Calculated properties

GGA-PBEsol run on single Mo adatom on Ru(0001) with Ga in a quarter of its top layer (remark: the added element's arrangement is assumed) finished: shortest distance to an Ru atom at the most stable adsorption site = 2.32 Å, elevation above the unadsorbed surface's outermost atom at the energetically lowest site = 1.43 Å, net Bader charge at the lowest-energy adsorption site = 0.46 e, adatom local spin magnetic moment, magnitude, by Hirshfeld analysis at the energetically most favourable site = 0.00 μ_B